Compound; Space group; Case; Theory; Remark; Result
amorphous InGaZnO4 (a-InGaZnO4); -; "In atom (neighbours O at 2.03, 2.09, 2.11, 2.22 and 2.26 Å; nearest metal Zn at 3.07 Å; 2.07 Å from the defect) at an O vacancy (charge +2; the missing O was bonded to 3 In; nearest metals In at 2.1 Å, In at 2.2 Å, In at 2.2 Å, Zn at 3.0 Å and In at 3.2 Å)"; LAK on r²SCAN geometries; "such values missed their lab check, which had only other elements; a learned potential made the glass"; "¹¹⁵In NQCC (C_Q) -211 MHz; electric-field-gradient (EFG) asymmetry η 0.56"
the aqueous equilibrium N2H5⁺ ⇌ N2H4 + H⁺; -; ligand, in any protonation state: hydrazine; ωB97M-V/SMD//B3LYP-D4 with 12 explicit outer waters; the method's mean absolute error on like measurements is 1.1 log units; "ionisation constant pKa at 25 °C 6.8; standard free energy of reaction (ΔG°_r, 25 °C) 38.7 kJ mol⁻¹"
SiH4(a) + I(a) → SiH3(a) + HI(a) on Mo3Si(110) (Si-terminated); -; -; harmonic transition-state theory on RPBE//rev-vdW-DF2; -; "log10 of the forward rate coefficient in s⁻¹ per surface site at 200 °C, for unit coverages of the reactants -3.1; log10 of the forward rate coefficient in s⁻¹ per surface site at 300 °C, for unit coverages of the reactants -0.1; log10 of the forward rate coefficient in s⁻¹ per surface site at 400 °C, for unit coverages of the reactants 2.1; 300 °C reverse rate constant per site at unit coverages, log10(k/s⁻¹) 8.5"
2H-WS2; P63/mmc; Ca-on-W substitution (Ca(W)), atoms exchanged with reservoirs of the pure elements; rev-vdW-DF2 with HSE06 band edges; not checked against measurements; "energy of defect formation with the Fermi level at the gap centre 1.95 eV; q minimizing the formation energy E_f(q) at E_F = E_g/2 above the VBM -2 e"
SiF3CH3* decomposition to SiF2CH3* + F* on the Si termination of C49-TiSi2(021) in the a < c < b cell setting; -; -; r²SCAN+rVV10//rev-vdW-DF2; not checked against measurements; surface reaction energy ΔE, each adsorbate in its own cell -0.37 eV
gas-phase dissociation CoMe → Co + CH3; -; -; ωB97M-V//ωB97X-D3(BJ); "not checked against measurements; the double hybrid and the other functionals disagree"; BDE at 0 K 2.61 eV
polar Pca2₁ phase of Hf0.5Zr0.5O2 with 6.25 cat.% Ce; -; zero stress, one Hf15Zr15Ce2O64 special quasirandom structure (SQS); LDA; -; "a lattice parameter 5.215 Å; b-axis lattice constant 5.025 Å; lattice constant c 5.042 Å"
gaseous PCl2(NHtBu)⁻; -; doublet, in loosely held pieces, anion of: (tert-butylamino)dichlorophosphine; ωB97X-D3(BJ); -; "closest P-Cl distance 2.160 Å; interatomic distance d(P-N) 1.627 Å"